First-principles data

Compound & Space group & Case & Method & Result \\
\hline
Mg$_{2}$ZrPd$_{3}$ & P4/mmm & - & r2SCAN & B/G 3.21 \\
BaMgAu$_{2}$Ga$_{2}$ & P$\bar{3}$m1 & - & r2SCAN & electric field gradient V$_{zz}$ at Au 10.7 ×10²¹ V/m²; gold electric field gradient (EFG) asymmetry parameter 0.00; modulus of the gold nuclear quadrupole coupling e²Qq/h 142 MHz; max. NQR freq. (Au) 71.1 MHz \\
Ti$_{2}$Ni$_{2}$GaSb & I$\bar{4}$2d & - & GW (G₀W₀@r²SCAN) & computed minimum direct band gap 0.70 eV; computed E$_{g}$^SOC 0.69 eV; computed direct gap E$_{g}$,dir with spin-orbit coupling included 0.69 eV \\
Ru2Ir & C2/m & - & r2SCAN & electric field gradient V$_{zz}$ at Ir -1.22 ×10²¹ V/m²; iridium electric field gradient (EFG) asymmetry parameter 0.13; modulus of the iridium nuclear quadrupole coupling e²Qq/h 24.1 MHz; max. NQR freq. (Ir) 12.1 MHz \\
LiYb2OsO6 & P21/c & - & r2SCAN & modulus of the osmium nuclear quadrupole coupling e²Qq/h 96.2 MHz; max. NQR freq. (Os) 52.0 MHz \\
BaIn$_{2}$O$_{4}$ & P2$_{1}$/c & Ba-on-In antisite defect, 4e site, x = 0.44, y = 0.25, z = 0.45, in the growth limit that most favours the defect & r²SCAN with HSE06 band edges & midgap formation energy 1.61 eV \\
La$_{2}$AuGa$_{10}$ & I4/mmm & - & r2SCAN & modulus of the gold nuclear quadrupole coupling e²Qq/h 57.9 MHz; max. NQR freq. (Au) 28.9 MHz \\
keutschite (AgCu$_{2}$AsS$_{4}$) & - & As-on-Cu antisite defect & HSE06 & ε(0/-2) − E$_{v}$ 0.80 eV; E$_{c}$ − ε(0/-2) 0.39 eV \\